Calculations on Rb2CuNiCl6 [No. 164] with DFT-LDA yield a density of states within about 0.2 eV of the Fermi level of 0.489 states/eV per atom, a spin polarisation near the Fermi level of 59.94 % and a largest spin moment on one atom of 1.061 μB.
Calculations on Li3NbO4 [No. 12] with DD-RSH-CAM yield a computed band gap of 5.01 eV.
With HSE06 hybrid DFT, we obtain for LiBa4Ta3O12 [No. 229] a lattice constant a of 8.205 Å, a density of 7.763 g/cm³ and a mean distance to the nearest neighbour of 2.162 Å.
Calculations on Pb3Mg3Se2Te4 [No. 8] with SCAN+rVV10 yield a hole mass (harmonic mean over directions) of 0.426 m_e.
Calculations on WSe2 [No. 187] ((0001) in-plane biaxial strain of +3%) with HSE06+D3 yield a strain normal to the (0001) plane of -1.017 %.
Calculations on BaGaGeF [No. 129] with PET-MAD-S 1.6 (machine-learned potential) yield a lowest optical phonon at the zone centre (negative if imaginary) of 54.32 cm⁻¹.
Calculations on Ca4ZnCu5Ga2 [Amm2] with r2SCAN meta-GGA yield a formation energy of -0.26 eV/atom.
With HISS, we obtain for GdAg2In [No. 123] (P4/mmm-ordered, unlike-pair fraction 67%) a net magnetic moment of 1.87 μB/atom.